rhombohedral CsICl$_2$(11$\bar{2}$0) covered by cubic ScAs(100)
functional: r2SCAN+rVV10
remark: this method failed a lab check: work of separation
work per unit area to separate the interface into two free surfaces: 0.74 J m⁻²